Simulation summary

## the aqueous oxidation of the Ge-Ge bond of GeH2(GeH3)-GeH3 (a cluster model of germanium) by H2O2, 2 further explicit waters, etchant at 1 mol/L, one-step oxidation
PBE0-D3(BJ)/SMD//B3LYP-D4 results
remark: this method missed its lab check; another saddle is lower in this method; ωB97M-V's barriers for Ge and SiGe are far above those from measured etch rates
Gibbs energy barrier at 25 °C (largest rise from the reactants or any minimum reached first): 160.0 kJ/mol
log10 of the Eyring rate per bond in s⁻¹ (25 °C, 1 mol/L of etchant): -15.2

## RuTi [Pm-3m], Si migration by the vacancy mechanism, on Ru's site, paired with a vacancy of Ru
RPBE on r2SCAN geometries results
remark: not checked against measurements; a structure wasn't relaxed in its final electronic state; an upper bound; activation energies built on it missed their lab check
migration barrier (in all three dimensions): 3.77 eV
top of the highest hop in which the guest moves (above the lowest guest-vacancy pair): 2.16 eV

## β-Si3N4(0001) with 6.0 NH2 and 6.0 NH per nm², etch step (*N)2(*NH)Si(OCH3) + HCl(g) → (*N)2(*NH)SiCl + CH3OH(g) (HCl replacing OCH3), 1.50 nm² cell
HSE06-D3(BJ)//r2SCAN+rVV10 with a ωB97M-V cluster correction results
remark: r2SCAN+rVV10 missed its lab check on barriers; a higher saddle may lie on the way; the saddle may be that of another motion
transition-state energy (relative to the separated reactants): 1.41 eV
reverse barrier (from the adsorbed products): 1.69 eV

## hydroxylated α-Al2O3(0001), with 15.3 bridging OH per nm², reaction O-H* + O-Al(OiPr)2* → (O)2Al(OiPr)* + iPrOH (later ligand exchange; following O-H* + Al(OiPr)3 → O-Al(OiPr)2* + iPrOH; the grafted Al is bonded to one O and two OH of the surface), in-plane supercell area of 1.37 nm²
RPBE//r2SCAN+rVV10 results
remark: not checked against measurements
reaction energy (to the separated products): -0.37 eV
reaction energy (to the separated products, at the best site found): -0.35 eV
reaction energy (to the adsorbed products, before desorption): -0.40 eV
desorption energy of the gaseous product: 0.03 eV

## Ru(0001) slab with H adatoms in threefold fcc sites at full monolayer coverage, O atom (bonded to S, and to Ru of the surface) of intact adsorbed SO2, adsorbed at an areal density of 0.99/nm²
r2SCAN+rVV10 results
remark: a bond of the surface opens
bond length O-S: 1.51 Å
bond length O-Ru (to the surface): 2.24 Å
height above the adsorbate-free surface's top heavy atom: 2.2 Å

## bare NiAl(110), ordered monolayer of the carboxylic acid C12H24O3 (R-COOH → RCOO* + ½ H2, R = 11-hydroxyundecyl)
r2SCAN+rVV10 on rev-vdW-DF2 geometries results
remark: not checked against measurements; a small difference, which magnifies errors
reaction energy per added molecule (on going from 3.46 to 4.33 per nm², negative if favourable): -2.5 eV

## Cl-passivated 2×1 Si(100) surface with each dimer atom capped by a single Cl, one impact of a neutral 25 eV Xe atom, normal incidence at 0 K, aimed 0.1 Å off the highest Si, the path missing an Cl 1.9 Å above the top by 0.75 Å and a top-level Si by 0.10 Å, z measured downward from the host's highest atom, negative above it
r2SCAN molecular dynamics results
remark: one trajectory, not a mean
gain in potential energy (at 1.3 fs): -0.02 eV
gain in potential energy (at 11.6 fs): 0.04 eV
gain in potential energy (at 22.3 fs): 0.64 eV
gain in potential energy (at 33.4 fs): 3.56 eV
gain in potential energy (at 43.4 fs): 6.42 eV
gain in potential energy (at 46.2 fs): 6.26 eV

## non-crystalline In-Ga oxide of metal composition In:Ga = 3:1, O atom (bonded to 3 In at 2.14 to 2.28 Å), quenched, defect-free, sample ID 6
r²SCAN results
remark: such values missed their lab check; a learned potential made the glass; the sign means little, as η is near 1
quadrupole coupling C_Q of ¹⁷O: -3.24 MHz
field-gradient asymmetry η: 1

## initially bare rutile GeO2(110), after replacing 3.7 O per nm² by 2 F each, 1.07 nm² cell
HSE06//r2SCAN+rVV10 results
remark: sensitive to the slab's thickness
highest occupied level of the slab's upper half (relative to vacuum): -10.12 eV
lowest unoccupied level of the slab's upper half (relative to vacuum): -5.90 eV

## bare Co(0001), In atom (in C2H6In; bonded to 2 C, and to 2 Co of the surface) of the adsorbed product of the step InMe3 → InMe2* + Me*, coverage 1.19 per nm²
PBEsol ΔSCF on r2SCAN+rVV10 geometries results
remark: its lab check passed, but had no case like this; its calibration, in a metal, may not carry over; the product may have lower forms
core-level In 3d5/2 binding energy (from the Fermi level, calibrated to one measured line): 443.60 eV

## a single H adatom on bare WC(0001), ending in W
r2SCAN+rVV10 results
remark: not checked against measurements
adsorption energy from the free atom (negative if bound): -3.535 eV

## gas-phase dissociation La(NMe2)3⁻ → La(NMe2)2 + NMe2⁻
ωB97M-V//ωB97X-D3(BJ) results
remark: not checked against measurements
dissociation energy at 0 K: 3.25 eV